- fluorite-type CoSi2, strained +1.5% in shear between [001] and [110]: PET-MAD-S 1.6 (machine-learned potential) (remark: without LO-TO splitting) top optical phonon 310 cm-1
- As2GaIn2Sb (space group P3m1): MACE-MPA-0 (machine-learned potential) volume 30.0 Å³/atom
- cubic O3Re, (110) in-plane biaxial strain of +1.5%, no out-of-plane cell relaxation: WC lowest optical phonon at the zone centre (negative if imaginary) 338.5 cm⁻¹
- C2MoSi (space group R3m): PET-OMat-S (machine-learned potential) elastic constant C44 57.23 GPa, Poisson's ratio (Hill average) 0.352, longitudinal speed of sound in a polycrystal 7.408 km/s, transverse speed of sound in a polycrystal 3.542 km/s, elastic Debye temperature 523.4 K
- Hf2O6PbSn (space group P4/mmm): PBEsol (remark: doubtful) hole mass (harmonic mean over directions) 0.422 m_e
- AlB4Fe4Ga (space group Cmmm): MACE-MPA-0 (machine-learned potential) energy of formation -0.34 eV/atom
- MgMnTe2 (space group Cm): PBEsol (remark: doubtful) hole mass (harmonic mean over directions) 0.678 m_e
- O6Pb2RuSn (space group P4/mmm): SevenNet-l3i5 (machine-learned potential) energy of formation -1.10 eV/atom
- As2Ga3P (space group I-4m2): PBE lowest optical phonon at the zone centre (negative if imaginary) 71.89 cm⁻¹
- Al2HfO6Pb (space group P4/mmm): PBEsol energy of formation -2.54 eV/atom
- Al2Co5Pt (space group R-3m): PET-OMat-S (machine-learned potential) lowest optical phonon at the zone centre (negative if imaginary) 95.28 cm⁻¹
- Cr2AlNbSe6 (space group R3), +1.5% biaxial strain in the (0001) plane: revPBE net moment 0.40 μB/atom